Computed values

Crystal & Space group & Case & Theory & Remark & Result \\
\hline
Sr$_{2}$FeTaO$_{6}$(010) slab & P2$_{1}$/c, No. 14 & outermost layer 2 O, subsurface Sr$_{2}$FeTaO$_{2}$, from the bulk band edges & HSE06 & - & conduction band minimum below the vacuum level 3.59 eV \\
CuAlGeS$_{4}$ & I$\bar{4}$, No. 82 & Va$_{\mathrm{Ge}}$, in the growth that favours it most & r2SCAN with HSE06 band edges & further charges may be stable & defect formation energy ΔH$_{D}$,q (q = +2, E$_{F}$ = E$_{V}$) 1.53 eV; defect formation energy ΔH$_{D}$,q (q = +1, E$_{F}$ = E$_{V}$) 1.30 eV; defect formation energy ΔH$_{D}$,q (q = 0, E$_{F}$ = E$_{V}$) 1.91 eV; defect formation energy ΔH$_{D}$,q (q = -1, E$_{F}$ = E$_{V}$) 3.92 eV; defect formation energy ΔH$_{D}$,q (q = -2, E$_{F}$ = E$_{V}$) 6.09 eV; defect formation energy ΔH$_{D}$,q (q = -3, E$_{F}$ = E$_{V}$) 8.83 eV \\
Sr$_{6}$YFe(BO$_{3}$)$_{6}$ & R$\bar{3}$, No. 148 & Va$_{\mathrm{B}}^{0}$, B-rich & r2SCAN+U & - & net magnetic moment change Δμ -1 Bohr magnetons \\
SrVHTeO$_{6}$(100) slab & P2$_{1}$/c, No. 14 & outermost layer O, subsurface VO, from the bulk band edges & HSE06 & - & VBM depth below vacuum 8.72 eV \\
GeSb4S7 & P21/m & As on Ge's site, in the growth that favours it most & r2SCAN+rVV10 with HSE06 band edges & - & defect formation energy ΔH$_{D}$,q (q = +1, E$_{F}$ = E$_{V}$) -0.41 eV; defect formation energy ΔH$_{D}$,q (q = 0, E$_{F}$ = E$_{V}$) 1.07 eV; defect formation energy ΔH$_{D}$,q (q = -1, E$_{F}$ = E$_{V}$) 2.30 eV \\
α-SnO & - & K$_{\mathrm{Sn}}$-K$_{\mathrm{Sn}}$ associate & HSE06 & - & net spin moment at charge -2 0 Bohr magnetons \\
Gd$_{11}$Y$_{5}$O$_{24}$(001) slab & C2, No. 5 & outermost layer GdO$_{3}$, subsurface GdY and, on the other side, outermost layer GdO$_{2}$, subsurface O, 2 Y, O, GdO$_{2}$, GdO$_{3}$ and 2 Gd & r2SCAN & - & average surface energy 1.26 J/m2; offset of occupied surface levels above the VB edge 0.36 eV; unoccupied surface-state position below the conduction band edge 0.61 eV; half the trace of the mean surface stress tensor (tensile positive) 0.2 N/m \\
Ag$_{3}$In(PO$_{4}$)$_{2}$ & C2/m, No. 12 & - & r2SCAN & - & energy above hull (E$_{hull}$) 5 meV atom⁻¹; cohesive energy 4.56 eV atom⁻¹; mass density 5.90 g/cm^3 \\
Al2SiTe & I-42d & - & r2SCAN+rVV10 with HSE06 band edges & - & p-type pinning energy E$_{pin}$(p) − E$_{VBM}$ 0.49 eV; n-type doping limit below the CBM 0.02 eV \\
YMgInS$_{4}$ & Imma, No. 74 & In$_{\mathrm{Y}}$ & r2SCAN with HSE06 band edges & - & number of unpaired spins in charge state +1 1; number of unpaired spins in charge state 0 0.00 \\
corundum (Al$_{2}$O$_{3}$) & - & Ca$_{\mathrm{Al}}$-Cl$_{\mathrm{O}}$ associate & HSE06 & - & net spin moment at charge +2 2 Bohr magnetons; net spin moment at charge +1 1 Bohr magnetons; net spin moment at charge 0 0 Bohr magnetons \\
Cu2Si0.25Ge0.75Se3 & Cc & random alloy & HSE06 & - & band gap to the lowest conduction band at (0, 1, 0) on the Brillouin zone boundary 0.98 eV \\
V$_{2}$Se$_{9}$ & C2/c, No. 15 & Va$_{\mathrm{V}}^{0}$, V-rich & r2SCAN+rVV10 & - & formation energy of the unrelaxed defect 5.15 eV; net magnetic moment change Δμ 1 Bohr magnetons \\
HfZr$_{3}$O$_{8}$ & I$\bar{4}$2m, No. 121 & - & r2SCAN with HSE06 band edges & - & p-type pinning energy E$_{pin}$(p) − E$_{VBM}$ 1.91 eV \\
AgNb$_{3}$O$_{8}$ & Ibam, No. 72 & Nb$_{\mathrm{Ag}}$ & r2SCAN with HSE06 band edges & further charges may be stable & trap level E$_{t}$ − E$_{v}$ (4+/3+) 2.36 eV; trap depth E$_{c}$ − E$_{t}$ (4+/3+) 0.68 eV \\
Y2Pd2Cu15 & R-3m & - & r2SCAN & - & first-neighbor distance r(Cu–Cu) 2.43 Å; first-neighbor distance r(Pd–Cu) 2.58 Å; first-neighbor distance r(Y–Pd) 2.86 Å \\
Fe2DyGe2(001) surface & I4/mmm & terminated by a half-occupied layer of Dy, with Ge beneath & r2SCAN & - & work function φ 3.06 eV \\
β-Ga$_{2}$O$_{3}$ & C2/m, No. 12 & F$_{\mathrm{O}}$-Sn$_{\mathrm{Ga}}$ associate & PBE0 & - & binding energy of the complex ((F$_{\mathrm{O}}$-Sn$_{\mathrm{Ga}}$)$^{2+}$ formed from F$_{\mathrm{O}}^{+}$ + Sn$_{\mathrm{Ga}}^{+}$, positive means attraction) -0.77 eV \\
perovskite KMgF$_{3}$ & - & Al$_{\mathrm{Mg}}$ & r2SCAN with HSE06 band edges & further charges may be stable & number of unpaired spins in charge state +1 0.00; number of unpaired spins in charge state 0 1 \\
Zr$_{3}$SnO$_{8}$(100) slab & P$\bar{4}$3m, No. 215 & outermost layer 2 O, subsurface 2 Zr, from the bulk band edges & HSE06 & - & VBM depth below vacuum 8.77 eV \\
α-quartz GeO$_{2}$ & - & S hopping between interstitial positions, q = +2 & RPA+ on HSE06's orbitals & this method missed its lab check & migration energy barrier for 3D percolation 1.20 eV \\
Ge(SeO$_{3}$)$_{2}$ & P2$_{1}$/c, No. 14 & Al$_{\mathrm{Ge}}$ & DD-RSH-CAM & - & trap level E$_{t}$ − E$_{v}$ (0/−) 1.99 eV; trap depth E$_{c}$ − E$_{t}$ (0/−) 5.82 eV \\
Ni$_{3}$Fe$_{4}$(PO$_{4}$)$_{6}$(01$\bar{1}$) slab & P$\bar{1}$, No. 2 & outermost layer O (out of NiO$_{2}$), subsurface NiO (out of NiO$_{2}$) and PO$_{2}$, from the bulk band edges & r2SCAN+U & - & conduction band minimum below the vacuum level 5.48 eV \\
Bi$_{2}$GeS$_{4}$(011) slab & Pnma, No. 62 & outermost layer S, subsurface BiS, from the bulk band edges & HSE06 & - & VBM depth below vacuum 5.51 eV \\